Computed values

Calculations on the point defect Cl_S in ordered PbS0.5Se0.5 (#99) (site fraction 1/8) with MS-PBEl (remark: doubtful: it includes the strain energy of another functional's geometry) yield a substitution energy E_sub of -0.46 eV.
With GAM, we obtain for the point defect S_O (1-fold site) in Bi2 O5 Ti1 (#36) (site fraction 1/20) (remark: doubtful: it includes the strain energy of another functional's geometry) a substitution energy E_sub of 2.53 eV.